Relaxed structures from a DFT study of the gas-phase ligand exchange WH(O)F3 + BH3 → WH2(O)F2 + BH2F

They can include metastable forms and fragments. Learned potentials proposed many of the starting structures.

The reactants' complex (1 B, 3 F, 4 H, 1 O and 1 W atoms, singlet), relaxed in ωB97X-D3(BJ):
10
pbc="F F F"
W 0.295 -0.715 -0.355
F -1.302 -0.95 -1.297
F 0.94 -1.717 -1.782
F 2.016 0.006 -0.467
H -1.233 0.116 0.688
O 0.319 -1.858 0.862
B -0.476 1.11 0.624
H -0.228 1.302 -0.584
H -0.892 2.074 1.174
H 0.56 0.632 1.137

An intermediate (1 B, 3 F, 4 H, 1 O and 1 W atoms, singlet), relaxed in ωB97X-D3(BJ):
10
pbc="F F F"
W 0.683 -0.874 0.265
F 0.574 1.153 -0.646
F 2.503 -0.59 0.325
F 0.136 -1.326 -1.462
H 0.363 0.179 1.556
O 0.334 -2.231 1.177
B -0.873 1.096 -0.43
H -0.99 -0.147 0.23
H -1.246 1.847 0.422
H -1.484 0.893 -1.437

An intermediate (1 B, 3 F, 4 H, 1 O and 1 W atoms, singlet), relaxed in ωB97X-V:
10
pbc="F F F"
W 0.683 -0.879 0.268
F 0.573 1.148 -0.646
F 2.501 -0.591 0.319
F 0.132 -1.325 -1.458
H 0.367 0.174 1.562
O 0.341 -2.237 1.18
B -0.875 1.103 -0.434
H -0.991 -0.147 0.232
H -1.245 1.857 0.419
H -1.487 0.899 -1.442
